DFT results

r²SCAN+D3(BJ) run on Y2O2BrI [P4mm], +6.75% shear strain between [110] and [001] finished: energy relative to the unstrained cell = 4.435 meV/atom, shear stress = 0.981 GPa
r2SCAN meta-GGA run on ordered Ca0.25Sr0.75S [P4/mmm], +3% equibiaxial strain in (100) finished: lattice constant c = 12.27 Å, density = 3.234 g/cm³, mean distance to the nearest neighbour = 2.996 Å, shortest distance from Sr to its first shell of neighbours = 3.005 Å, longest distance from Sr to its first shell of neighbours = 3.156 Å, strain normal to the (100) plane = -1.724 %
PBEsol+D3(BJ) run on Sr3ZnGa3Si2 [P-62m] finished: volume = 21.5 Å³ per atom
DFT (PBEsol) run on InAlB2P4 [Pmm2] finished: volume = 16.6 Å³ per atom
HSE06 hybrid DFT run on In3Al2P3Sb2 [R3m] finished: volume = 27.0 Å³ per atom
r²SCAN+rVV10 run on Hf2SnZrSe8 [P3m1] finished: mean electron mass = 0.49 electron masses
HSE06+D3(BJ) run on TiPt2Se4Te2 [P-3m1] finished: density of states within about 0.2 eV of the Fermi level = 0.217 states/eV per atom, spin polarisation near the Fermi level = 66.10 %, largest spin moment on one atom = 0.303 μB
DFT (PBEsol) run on CSi3 [Pmmn] finished: volume = 14.7 Å³ per atom
HSE06+D3(BJ) run on beta-arsenic tritelluride [R-3m], -3% uniaxial strain parallel to [0001] (remark: doubtful: the gap is so narrow that the bands may be crossed or inverted) finished: calculated band gap = 0.12 eV [lab value: unstrained As2Te3 (amorphous): optical gap = 0.83 eV (298 K, from (αħω)^1/2 extrapolation)]
r²SCAN-L run on WPt2 [I4/mmm] (remark: doubtful) finished: mean Fermi velocity = 2.239 10⁵ m/s
SevenNet-0 (machine-learned potential) run on YZrB4 [Immm] (remark: without LO-TO splitting) finished: top optical phonon = 675 cm⁻¹
SevenNet-l3i5 (machine-learned potential) run on TiNb2CoIr2Al6 [Cmmm] (remark: doubtful: it relaxed to a cell whose proportions differ from the given one's by over 8%) finished: volume = 14.9 Å³ per atom
HISS+SOC run on VRu2Mg [Fm-3m], under 10 GPa pressure finished: density of states within about 0.2 eV of the Fermi level = 0.596 states/eV per atom, mean Fermi velocity = 4.615 10⁵ m/s
DFT (PBEsol) run on CoPt7Ge2 [Cm] finished: transverse speed of sound in a polycrystal = 1.891 km/s, elastic Debye temperature = 254.6 K
DFT (PBEsol) run on InAlNSb [P3m1] (remark: without LO-TO splitting) finished: top optical phonon = 653 cm⁻¹
PET-MAD-S 1.6+D3(BJ) (machine-learned potential) run on Cu2SnBr6 [R-3], under 2 GPa pressure finished: lowest optical phonon at the zone centre (negative if imaginary) = 36.79 cm⁻¹
HSE06 hybrid DFT run on FeNiCu2 [I-4m2] finished: energy of formation = 0.03 eV per atom
DFT (PBEsol) run on ZrAl2 (zirconium dialuminide) [P6/mmm], -4.5% uniaxial strain parallel to [1-100] finished: volume = 17.3 Å³ per atom
DFT (PBEsol) run on wurtzite-derived Mg2SbN3, -1.6% uniaxial strain parallel to [001] finished: lowest optical phonon at the zone centre (negative if imaginary) = 135.4 cm⁻¹, mean lattice thermal conductivity at 300 K = 36.23 W/(m K), mean lattice thermal conductivity at 300 K with a single isotope of each element = 37.50 W/(m K)
HISS run on ScBiAs2O8 [Pnc2] finished: calculated band gap = 5.58 eV
SevenNet-0 (machine-learned potential) run on Na3SeO4F [P-43m] finished: longitudinal speed of sound in a polycrystal = 4.372 km/s, transverse speed of sound in a polycrystal = 2.095 km/s, elastic Debye temperature = 287.0 K
WC run on ReAlGe [P4/nmm] finished: calculated smallest direct gap = 0.872 eV
SevenNet-l3i5 (machine-learned potential) run on Bi2AsSeS [C2/m] finished: transverse speed of sound in a polycrystal = 1.132 km/s, elastic Debye temperature = 122.7 K
r²SCAN+D3(BJ) run on Ti2Mo2S5Se3 [P3m1] finished: lattice constant a = 3.294 Å, lattice constant c = 24.88 Å, density = 4.865 g/cm³, mean distance to the nearest neighbour = 2.443 Å, shortest distance from S to its first shell of neighbours = 2.389 Å, longest distance from S to its first shell of neighbours = 2.432 Å